{"formula": "OH on Rh(211)", "xc": "RPBE//rev-vdW-DF2", "remark": "the same calculation in rev-vdW-DF2 missed its lab check", "formation energy (against H2O(g) and H2(g)) [eV]": -0.20}
{"formula": "atomic O adsorbate/Ru(0001) system", "xc": "optB88-vdW//rev-vdW-DF2", "remark": "the same calculation in rev-vdW-DF2 missed its lab check", "formation energy (against H2O(g) and H2(g)) [eV]": -0.68}